clean GaAs(111)A-2×2, neutral Bi atom on As's site, 1.66 nm² cell; r2SCAN+rVV10; Bader charge of the Bi atom (in the second atomic layer (a fourfold site)): -0.39 e; Bader charge of the Bi atom (in the second atomic layer (a threefold site)): -0.03 e; atoms-in-molecules charge of Bi, fourth atomic layer: -0.38 e; Bader charge of the Bi atom in the sixth atomic layer: -0.36 e
magnesium zinc selenide (MgZn$_7$Se$_8$) in F$\bar{4}$3m, Bi$_\text{Se}$ center, ordered alloy, 16e, Zn×4 at 2.47 Å on average; r²SCAN (remark: this charge state isn't settled); Bader charge of the Bi atom in charge state +2: 0.14 e